Computed values

Formula, Space group, Functional, Mean atomic volume [Å³ per atom]
Nb3VMo2Si2, Pmm2, PBEsol, 15.0